First-principles data

According to r2SCAN with spin–orbit coupling, Sr3LaP3 [P2_13, #198] has a depth of the split-off band below the valence-band maximum of 0.067 eV, a spin-splitting energy ΔE (VB) of 0.00 meV and a conduction band spin-splitting energy of 0.00 meV.

According to r2SCAN with spin–orbit coupling, Ra3SeS2 [P-3m1, #164] has a depth of the split-off band below the valence-band maximum of 0.36 eV, a spin-splitting energy ΔE (VB) of 0.00 meV, a valence-band spin-splitting coefficient α of 0.00 eV Å, a conduction band spin-splitting energy of 0.00 meV and a conduction-band spin-splitting constant α of 0.00 eV Å.

According to r2SCAN with spin–orbit coupling, MgZnS2 [Cm] has a depth of the split-off band below the valence-band maximum of 0.065 eV, a spin-splitting energy ΔE (VB) of 0.00 meV, a valence-band spin-splitting coefficient α of 0.05 eV Å and a conduction band spin-splitting energy of 0.00 meV.

At the r2SCAN with spin–orbit coupling level, BaSrCdSb2 [Cmc21] shows a depth of the split-off band below the valence-band maximum of 0.57 eV, a spin-splitting energy ΔE (VB) of 0.00 meV, a valence-band spin-splitting coefficient α of 0.09 eV Å, a conduction band spin-splitting energy of 0.00 meV and a conduction-band spin-splitting constant α of 0.18 eV Å.

According to r2SCAN with spin–orbit coupling, MgCd2Se3 [Imm2] has a depth of the split-off band below the valence-band maximum of 0.36 eV, a spin-splitting energy ΔE (VB) of 0.00 meV, a valence-band spin-splitting coefficient α of 0.06 eV Å and a conduction band spin-splitting energy of 0.00 meV.

At the r2SCAN with spin–orbit coupling level, ThRhBi [F-43m] shows a depth of the split-off band below the valence-band maximum of 0.39 eV, a spin-splitting energy ΔE (VB) of 7 meV and a conduction band spin-splitting energy of 0.00 meV.

At the r2SCAN with spin–orbit coupling level, Cu2HgI3Cl [Cm, #8] shows a depth of the split-off band below the valence-band maximum of 0.25 eV, a spin-splitting energy ΔE (VB) of 9 meV, a valence-band spin-splitting coefficient α of 0.13 eV Å, a conduction band spin-splitting energy of 0.00 meV and a conduction-band spin-splitting constant α of 0.29 eV Å.

At the r2SCAN with spin–orbit coupling level, ZnTe [R-3m, #166] shows a depth of the split-off band below the valence-band maximum of 0.87 eV, a spin-splitting energy ΔE (VB) of 0.00 meV, a valence-band spin-splitting coefficient α of 0.00 eV Å, a conduction band spin-splitting energy of 0.00 meV and a conduction-band spin-splitting constant α of 0.00 eV Å.